First-principles data

- CaMgSi2Al [I-4m2, tetragonal]: MACE-MPA-0 (machine-learned potential) elastic constant C44 16.24 GPa, Poisson's ratio (Hill average) 0.324, longitudinal speed of sound in a polycrystal 6.045 km/s, transverse speed of sound in a polycrystal 3.085 km/s, elastic Debye temperature 378.9 K
- Ag3LiS2 [R-3m, rhombohedral]: r2SCAN (remark: doubtful: it relaxed to a cell whose proportions differ from the given one's by over 8%) elastic constant C44 1.65 GPa
- Ga5N2As2Sb [R3m, rhombohedral]: PET-OMAD-S (machine-learned potential) elastic constant C44 29.92 GPa, Poisson's ratio (Hill average) 0.340, longitudinal speed of sound in a polycrystal 4.491 km/s, transverse speed of sound in a polycrystal 2.213 km/s, elastic Debye temperature 278.6 K
- MgCd4S5 [I-4m2, tetragonal]: PET-OMAD-S (machine-learned potential) elastic constant C44 24.98 GPa, Poisson's ratio (Hill average) 0.370, longitudinal speed of sound in a polycrystal 4.327 km/s, transverse speed of sound in a polycrystal 1.964 km/s, elastic Debye temperature 227.6 K
- BiAlSb2S6 [R3m]: SevenNet-l3i5+D3(BJ) (machine-learned potential) elastic constant C44 20.25 GPa, Poisson's ratio (Hill average) 0.398
- NaNbS2 [P63/mmc, hexagonal]: PET-OMAD-S (machine-learned potential) elastic constant C44 42.08 GPa, Poisson's ratio (Hill average) 0.246, longitudinal speed of sound in a polycrystal 5.733 km/s, transverse speed of sound in a polycrystal 3.329 km/s, elastic Debye temperature 423.3 K
- CdBe5S5Se [P3m1, trigonal]: PET-OMAD-S (machine-learned potential) elastic constant C44 36.12 GPa, Poisson's ratio (Hill average) 0.267, longitudinal speed of sound in a polycrystal 6.418 km/s, transverse speed of sound in a polycrystal 3.621 km/s, elastic Debye temperature 474.4 K
- Na6OSe2 [P-3m1]: SevenNet-l3i5+D3(BJ) (machine-learned potential) elastic constant C44 24.70 GPa, Poisson's ratio (Hill average) 0.238, longitudinal speed of sound in a polycrystal 4.613 km/s, transverse speed of sound in a polycrystal 2.705 km/s, elastic Debye temperature 332.3 K